V6CaO16 (space group Pm), temperature: 300 by Boltzmann equation in r2SCAN => r2SCAN BTE lattice thermal conductivity at room temperature, averaged over x, y and z 3.24 W m-1 K-1, lowest principal lattice thermal conductivity at room temperature from the phonon Boltzmann equation with r2SCAN force constants 1.12 W m-1 K-1, highest-to-lowest directional ratio of lattice thermal conductivity κ_l at room temperature obtained by solving the BTE with r2SCAN force constants 6.06, average phonon broadening relative to mode frequency at room temperature from the BTE with the r2SCAN functional 3.16 %, coherence fraction κ_C/(κ_P + κ_C) at room temperature from r2SCAN BTE calculations 17.67 %
Cu2SCl (space group P-4m2), (100) surface by r2SCAN meta-GGA => surface energy σ 0.38 J/m^2